We ran r2SCAN with spin–orbit coupling on CaZnAsCl [#166] and found that its magnitude of the valence-band spin splitting is 0.00 meV, its k-linear spin-splitting coefficient of the valence band is 0.00 eV Å, its conduction-band spin splitting is 0.00 meV and its k-linear conduction-band spin-splitting coefficient is 0.00 eV Å.

When C₆H₁₀Cu₄I₄N₈S₂ [#2] is calculated with r2SCAN with spin–orbit coupling, the magnitude of the valence-band spin splitting is 0.00 meV, the k-linear spin-splitting coefficient of the valence band is 0.00 eV Å, the conduction-band spin splitting is 0.00 meV and the k-linear conduction-band spin-splitting coefficient is 0.00 eV Å.